Simulation summary

| Formula | Symmetry | System | Functional | Result |
|---|---|---|---|---|
| TaRuFeAl | F-43m, #216 | (110) surface plane, film thickness 4.2 Å | HSE06 hybrid DFT | magnetization M 0.3 Bohr magnetons per atom |
| ScZrZn3 | Cmcm | - | GGA-PBEsol | density of states N(E) averaged over approximately EF ± 0.2 eV 0.868 states/eV per atom; polycrystalline shear modulus in the Voigt-Reuss-Hill approximation 49.06 GPa; Hill Young's modulus EH 126.1 GPa; Poisson's ratio (Hill) 0.285; isotropic aggregate VP 5.066 km/s; isotropic aggregate VS 2.776 km/s |
| Mo5Ag2 | I4/mmm, #139 | substitutional In impurity at the Ag site, 1 in every 10 substituted | GGA-PBEsol | density of states N(E) averaged over approximately EF ± 0.4 eV 0.773 states/eV per atom |
| La2Zn5Sn | P2_1/m, #11 | - | HSE06 hybrid DFT | density of states N(E) averaged over approximately EF ± 0.4 eV 0.379 states/eV per atom |
| MgGeAs2 | I-42d, #122 | - | HSE06 hybrid DFT | unit cell dimension a 5.970 Å; length of lattice vector c 11.10 Å |
| Bi8Se3 | C2/m, #12 | substitutional Te impurity at the Se site (6-fold site), 1 in every 9 substituted | r²SCAN+D3(BJ) | unit cell dimension a 7.599 Å; b-axis length 4.367 Å; length of lattice vector c 21.75 Å; avg. dopant–NN distance (6 neighbors) 3.183 Å; atomic volume change ΔΩ/Ω0 0.859 % |
| PuTe | Fm-3m | (110) surface, 10.9 Å film | PBEsol+SOC | E_vac − EF 3.1 eV |
| PtPd8Sn2 | Immm, #71 | (001) surface plane, film thickness 17.8 Å | HISS | calculated Eg 0.0 eV |